{"compound": "GaSb (gallium(III) antimonide)", "space_group": "#216", "system": "[100] compression with full transverse and shear relaxation", "method": "PBEsol", "remark": "not checked against measurements", "ideal compressive strength (first maximum of the true stress) [GPa]": 4.79, "compressive engineering strain at peak stress [%]": 14}